Calculated properties

compound & case & functional & remark & result \\
\hline
isolated Mo adatom at the A-type step (square microfacet) of Al(111) & - & transition-state theory on PBEsol with r2SCAN+rVV10's prefactor & the same calculation in r2SCAN+rVV10 missed its lab check on barriers; a lower site may have been missed; the adatom is metastable, as it's lower once it enters or rearranges the surface & rate per path of descending the step by a hop (25 °C) 2.2e-11 s⁻¹; rate per path of descending the step by a hop (100 °C) 1.1e-06 s⁻¹; rate per path of descending the step by a hop (250 °C) 0.26 s⁻¹; rate per path of descending the step by a hop (400 °C) 250 s⁻¹ \\
wurtzite CdS (P63mc) with an Br-for-S substitution level of 1.39%, 2.8×10²⁰ per cm³ & periodically arranged neutral impurities, cell dimensions from r2SCAN+rVV10 for the undoped crystal, no spin-orbit interaction & r2SCAN & the same calculation in HSE06 missed its lab check & rise of the absorption edge (undoped host with as many electrons in rigid bands) 0.768 eV; optical effective mass (undoped host with as many electrons in rigid bands) 0.305 m_e; unscreened plasma energy (undoped host with as many electrons in rigid bands) 1.12 eV \\
a-Ga-Zn-O (cation ratio Ga:Zn = 1:2) & O atom (bonded to 1 Ga and 2 Zn; 2.62 Å from the defect) at an O vacancy holding two H (charge 0; as two H on metals; the missing O was bonded to 1 Ga and 3 Zn; nearest metals Ga at 1.7 Å, Zn at 2.2 Å, Zn at 2.4 Å, Zn at 2.5 Å and Zn at 3.3 Å) & HSE06 on r2SCAN geometries & such values missed their lab check; a learned potential made the glass; includes a lasting rearrangement of the glass & quadrupole coupling C_Q of ¹⁷O 5.16 MHz \\
gas-phase reaction Ru(C2H5)Cp(CO)2 + Si(OH)(OSiH3)3 → Ru(C2H5)(OH)(CO)2 + Si(OSiH3)3(cyclo[CHCHCHCHCH]) & second reactant: a molecular model of a lone silanol; surface modeled: silica & ωB97X-D3(BJ) & another of the model's groups binds in the highest saddle, which may lie too low & transition-state entropy at 298 K and 1 bar (relative to the separated reactants, singlet path, step 2 of 2) -253.2 J/(mol K); zero-point contribution to the transition-state enthalpy (relative to the separated reactants, singlet path, step 2 of 2) 6.0 kJ/mol \\
monolayer MoS2, with one top S in 16 missing & reaction AlMe3 → AlMe2* + Me* (dissociative adsorption), 1.40 nm² cell & RPBE//r2SCAN+rVV10 & not checked against measurements & adsorption energy before reaction (negative if bound) 0.30 eV; reaction energy (from the separated reactants to the product, at the best site found) 1.91 eV \\
Si & complex formed by substitutional sulfur and the carbon interstitial, charge state +1, Cs symmetry & PBEsol at r2SCAN's lattice & - & bond length C-S (at the defect, 64-site cell, one k-point) 1.735 Å \\
O vacancy with added Cl near the interface of Al2O3 on cation-terminated In0.5Ga0.5As(001) & 0.1 Å inside In0.5Ga0.5As from interface 1, the cation-terminated top In0.5Ga0.5As (001) surface capped by Al2O3 & HISS & one site in one model; a metastable level in HSE06; includes a wider rearrangement of the stack; its depth differs with its charge; the same calculation in HSE06 missed its lab check & transition level above valence band of In0.5Ga0.5As (0/-1) 0.20 eV \\
clean monoclinic HfO2(-111) surface & surface Hf atom (bonded to 6 O and H, and to C of the adsorbate; 1.5 Å below the adsorbate-free surface's top heavy atom) beside intact adsorbed ZrCp(NMe2)3, at a coverage of 0.76/nm² & PBEsol ΔSCF on r2SCAN+rVV10 geometries & its lab check passed, but had no case like this; its calibration, in a metal, may not carry over; less sure for a transition metal in a compound & core-level Hf 4f7/2 binding energy (from the vacuum level of the adsorbate-free surface, calibrated to one measured line) 21.23 eV \\
outward diffusion of O at the Si-terminated hexagonal MoSi2(10-11) surface & 1.4 O atoms/nm², from its most stable site 2.15 to 4.3 Å deep to that up to 2.15 Å deep & RPBE on rescaled rev-vdW-DF2 geometries & not checked against measurements; not the effective barrier, as the route passes a lower minimum that would trap the atom & energy of the saddle point relative to the starting site (without zero-point energy) 0.41 eV \\
a parallel bilayer of GaSe-type GaTe in AbbA BccB stacking & sites lettered from the bottom, anions in capitals & r2SCAN+rVV10 & not checked against measurements & valence band maximum relative to the vacuum above (at 0.12 of the way from Γ to K) -5.156 eV; share of the valence band maximum on layer 1 from the bottom 48 %; share of the valence band maximum on layer 2 from the bottom 52 %; conduction band minimum relative to the vacuum above (at M) -3.889 eV; share of the conduction band minimum on layer 1 from the bottom 68 %; share of the conduction band minimum on layer 2 from the bottom 32 % \\
polar o-HfO2 co-doped on the cation sublattice with Ba (6.25%) and W (6.25%) & no applied stress, one SQS realization with cell contents Hf28Ba2W2O64 & HSE06 & not checked against measurements; uncertain, as one strain is very soft & Hill bulk modulus 126 GPa; Hill shear modulus 75 GPa \\
(10-10) face of AlN whose topmost Al atoms each carry one OH and whose topmost N atoms each carry one H & band of the umbrella of CH3 bonded to Si (3 modes per cell) at the reacting site after the step O-H* + SiMe3(NMe2) → O-SiMe3* + HNMe2, computational cell 0.9 nm² in area & PBEsol & not checked against measurements; the product may have lower forms; rough, from few k-points & infrared intensity (per cell, summed over both in-plane directions) 120 km/mol \\